HSE predicts that orthorhombic Sn₃HfO₈ (C222, orthorhombic) (cell parameters taken from Sn₃GeO₈) has a bulk modulus of 230 GPa.
HSE predicts that Cu6MgGe (P4/mmm) (remark: doubtful: it relaxed to a cell whose proportions differ from the given one's by over 8%) has a bulk modulus of 107 GPa.
SevenNet-0 (machine-learned potential) predicts that hexagonal LiCa₂AgP₂ (P-6m2, hexagonal) has a bulk modulus of 59 GPa.
MACE-MPA-0 (machine-learned potential) predicts that TiCuSiP (P4/nmm) has a bulk modulus of 120 GPa.
PET-OMAD-S (machine-learned potential) gives trigonal W₃Si₅C₈ (P3m1, trigonal) a bulk modulus of 223 GPa.
GGA-PBEsol gives orthorhombic Mn₅Hg (Cmmm, orthorhombic) a bulk modulus of 184 GPa.
GGA-PBEsol gives KPN2 (Fd-3m) a bulk modulus of 175 GPa.
GGA-PBEsol predicts that orthorhombic Ca₂Rh (Pnma, orthorhombic) has a bulk modulus of 48 GPa.
PET-MAD-S 1.6 (machine-learned potential) predicts that orthorhombic MgHf₄N₅ (Immm, orthorhombic) (cell parameters taken from MgTi₄N₅) has a bulk modulus of 445 GPa.
r²SCAN gives Pt4Cu3 (I4/mmm) a bulk modulus of 221 GPa.
MACE-MPA-0 (machine-learned potential) gives monoclinic Mg₆O₅Se (C2/m, monoclinic) a bulk modulus of 112 GPa.
SevenNet-l3i5 (machine-learned potential) predicts that trigonal CaGeSeO₆ (P312, trigonal) has a bulk modulus of 109 GPa.
PET-OMAD-S (machine-learned potential) predicts that trigonal Cd₆Be₂Se₅Te₃ (P3m1, trigonal) has a bulk modulus of 49 GPa.
r²SCAN predicts that tetragonal ScMnGa (P4/nmm, tetragonal) (remark: doubtful) has a bulk modulus of 80 GPa.
PBEsol+D3(BJ) gives cubic Na₉NTe₃ (Pm-3m, cubic) a bulk modulus of 27 GPa.
vdW-DF-cx gives Al a bulk modulus of 83 GPa. Experimentally, Al (Fm-3m) has a bulk modulus of 75 GPa (293 K).